Task: estimate the a study of an altermagnet's splitting in HSE06 (with r²SCAN's k-mesh correction) result for BaMn2SbP (I4mm, tetragonal) (remark: from a coarse k-mesh).
Answer: HSE06 mean altermagnetic band splitting 0.129 eV